Within DFT-r2SCAN, tetragonal Ca4PSi (I41/amd, #141) is found to have an interband ε2 (0.5 eV) of 0.61, an interband ε2 (0.75 eV) of 0.19, an interband ε2 (1 eV) of 0.08, an interband ε2 (1.25 eV) of 0.25, an interband ε2 (1.5 eV) of 2.2 and an interband ε2 (2 eV) of 3.9.
orthorhombic As2Cs2LuNa (Ibam, #72) was studied in r2SCAN+rVV10, where its nearest neighbours (Lu–As) equals 2.77 Å, its nearest neighbours (Na–As) equals 3.04 Å and its nearest neighbours (Cs–As) equals 3.72 Å.
NiCrTe3 (R-3) was studied in DFT-r2SCAN, where its plasma frequency equals 2.53 eV, its rms Fermi velocity equals 4.15 ×10⁵ m/s, its resistivity times mean free path equals 34.4 ×10⁻¹⁶ Ω m², its lowest plasma frequency equals 2.40 eV, its highest plasma frequency equals 2.77 eV and its resistivity times mean free path along best axis equals 31.3 ×10⁻¹⁶ Ω m².
Rb2KSbS4 (I-42m) was studied in r2SCAN+rVV10 shifted to the HSE06 gap, where its refractive index at 589 nm (across c) equals 2.07 and its refractive index at 589 nm (along c) equals 2.08.